Simulation summary

[DFT-HSE06] orthorhombic AlBN2 [Pmn2_1], -0.5% biaxial strain in the (001) plane: computed lowest direct bandgap = 6.127 eV
[TM] rhombohedral Lu2RuNi3 [R-3m], -2.4% biaxial strain in the (10-10) plane: electronic density of states near the Fermi level (within about 0.2 eV) = 0.941 states/eV per atom
[DFT-HSE06] Mn3Pd [Pm-3m]: electronic density of states near the Fermi level (within about 0.2 eV) = 0.269 states/eV per atom, spin polarization ratio near the Fermi energy = -28.58 %, maximum site-projected spin moment = 3.833 μ_B
[DFT-PBEsol] tetragonal HfMo5 [P4/mmm]: ρ(300 K) = 6.1 μΩ cm
[DFT-HSE06] tetragonal La2FeAlO6 [I4/m], +3% biaxial strain in the (001) plane, other dimensions held (remark: not the ground state; without LO-TO splitting): ω_max(Γ) = 700 1/cm
[DFT-PBEsol] GeSi4C5 [I-4]: elastic constant C13 = 132.4 GPa, elastic constant C33 = 377.2 GPa, elastic constant C44 = 232.2 GPa, isotropic Poisson ratio (VRH) = 0.172, empirical Vickers hardness estimate = 27.09 GPa, vL (polycrystal) = 10.89 km/s
[PET-MAD-S 1.6 (machine-learned potential)] PdPtGe2 [Pmn21]: volume per atom = 16.3 Å³/atom
[DFT-PBEsol] YLaPdCu [F-43m]: lowest Γ-point phonon frequency excluding acoustic modes (imaginary reported as negative) = 53.13 1/cm